| crystal | symmetry | method | states at the Fermi level per eV per atom of its element (Ba 5d) | states at the Fermi level per eV per atom of its element (Pt 5d) | states at the Fermi level per eV per atom of its element (Ge 4s) | states at the Fermi level per eV per atom of its element (Ge 4p) |
|---|---|---|---|---|---|---|
| orthorhombic Ba4 Ge1 Pt3 | No. 25 | r2SCAN | 0.31 | 0.16 | 0.009 | 0.85 |